InGaZnO4 with an amorphous structure, Zn atom (bonded to 4 O; 3.59 Å from the defect) at interstitial H (charge +1; as a hydroxyl; nearest metals In at 2.5 Å, Zn at 2.5 Å, Zn at 2.5 Å, Ga at 2.8 Å and Zn at 3.1 Å)
functional: r2SCAN
remark: not checked against measurements; a learned potential made the glass; without the cell's charged background, about 0.2 eV higher per unit of positive charge; with the core hole its sign may differ
initial-state ΔBE(Zn 1s) vs. the Zn mean in the defect-free film: 0.09 eV
defect-induced initial-state shift in the Zn 1s binding energy of the same atom: 0.05 eV

amorphous In-Ga-Zn oxide (In:Ga:Zn = 5:1:6), Zn atom (bonded to 4 O; 2.51 Å from the defect) at interstitial H (charge +1; as a hydroxyl; nearest metals Zn at 2.5 Å, Zn at 2.5 Å, Zn at 2.5 Å, Zn at 2.6 Å and Zn at 2.8 Å)
functional: r2SCAN
remark: not checked against measurements; a learned potential made the glass; includes a lasting rearrangement of the glass; without the cell's charged background, about 0.2 eV higher per unit of positive charge; with the core hole its sign may differ
initial-state ΔBE(Zn 1s) vs. the Zn mean in the defect-free film: -0.22 eV
defect-induced initial-state shift in the Zn 1s binding energy of the same atom: 0.16 eV

amorphous mixed oxide of indium, gallium and zinc in the atomic proportions 1:1:4, Zn atom (bonded to 3 O and 1 H; to 4 O without the defect; 1.67 Å from the defect) at an O vacancy holding two H (charge 0; as two H on metals; the missing O was bonded to 2 In and 2 Zn; nearest metals In at 2.0 Å, Zn at 2.1 Å, Zn at 2.2 Å, In at 2.9 Å and Ga at 3.1 Å)
functional: r2SCAN
remark: not checked against measurements; a learned potential made the glass; with the core hole its sign may differ
initial-state ΔBE(Zn 1s) vs. the Zn mean in the defect-free film: 0.68 eV
defect-induced initial-state shift in the Zn 1s binding energy of the same atom: 0.72 eV

amorphous mixed oxide of indium, gallium and zinc in the atomic proportions 1:3:6, Zn atom (bonded to 4 O; 3.52 Å from the defect) at an O vacancy (charge +2; the missing O was bonded to 2 Ga and 2 Zn; nearest metals Zn at 2.1 Å, Ga at 2.5 Å, Zn at 2.5 Å, Ga at 3.3 Å and Ga at 3.3 Å)
functional: r2SCAN
remark: not checked against measurements; a learned potential made the glass; includes a lasting rearrangement of the glass; without the cell's charged background, about 0.2 eV higher per unit of positive charge; with the core hole its sign may differ
initial-state ΔBE(Zn 1s) vs. the Zn mean in the defect-free film: -0.03 eV
defect-induced initial-state shift in the Zn 1s binding energy of the same atom: -0.39 eV